Computed values

## Ga4CO4 (I-4), under uniaxial strain of +0.5% in the [110] direction
DFT (r2SCAN) results
static dielectric constant: 7.8